Calculated properties

According to HSE06, the gallium vacancy paired with the hydrogen interstitial in 3C-gallium(III) phosphide (charge -1, spin 1/2, about Cs symmetry, nucleus: P with 4 Ga at 2.36 to 2.38 Å, 3.82 Å from the atom with the most spin, mean of 2 alike) has a spin density integrated over the atom's Voronoi cell of 0.044 electrons, a s-projected spin magnetization within the atom's PAW sphere of 0.003 electrons and a p-orbital spin population in the atom's PAW sphere of 0.026 electrons.
According to ωB97M-V/SMD//B3LYP-D4, the splitting of ZrF3-OZr(OH)3 (ZrO2 model cluster) at the Zr–O bond by H2O2 (its O–O bond remaining unbroken) under aqueous conditions (with 3 extra explicit water molecules and 1 M etchant, route where the new group first attaches to the metal) (remark: this method missed its lab check; in ωB97M-V/SMD it lies below a neighboring minimum, so is no barrier from that side; includes the metal's uptake of water; the metal may hold too few waters; forms with a further bridge, which can be much lower, were left out) has a G(TS3, H transfer) − G(isolated reactants) at 25 °C of -113.7 kJ/mol.
At the PW6B95-D3(BJ)//ωB97X-D3(BJ) level, the gas-phase protolysis ReF6 + HN(CH3)2 → Re(N(CH3)2)F5 + HF (remark: the same calculation in ωB97M-V missed its lab check on activation energies; strong spin-orbit coupling is left out) shows a ΔH‡(298 K) relative to separated reactants on the doublet surface of 29.9 kJ/mol.
At the ωB97M-V//ωB97X-D3(BJ) level, the gas-phase reaction Al(CH3CH(CH3)O)(CH3)2 + SiCl(OSiH3)3 → Al(CH3CH(CH3)O)(CH3)Cl + Si(CH3)(OSiH3)3 (second reactant: a molecular model of a chloride; surface modeled: silica) (remark: another of the model's groups binds in the highest saddle, which may lie too low) shows an Eckart tunneling correction factor for the highest transition state at 100 °C of 1, an Eckart tunneling correction factor for the highest transition state at 200 °C of 1, an Eckart tunneling correction factor for the highest transition state at 300 °C of 1 and an Eckart tunneling correction factor for the highest transition state at 400 °C of 1.